formula; symmetry; case; functional; remark; substitution energy [eV]
BiSb2Te3; P-3m1; substitutional I impurity at the Te site (next to 3 Sb), 1 out of 18; r2SCAN+D3(BJ); doubtful; 0.27
LaGa2Si2; P-3m1; Sb substituting for Si, 1 in 18; r2SCAN meta-GGA; -; -0.18
bridgmanite (MgO3Si); Pnma; substitutional Mo impurity at the Mg site, 1 out of 8; TPSS; doubtful: it includes the strain energy of another functional's geometry; 7.16
blue gold (AuIn2); -; substitutional Ir impurity at the In site, 1 out of 16; LAK; doubtful: it includes the strain energy of another functional's geometry; 2.00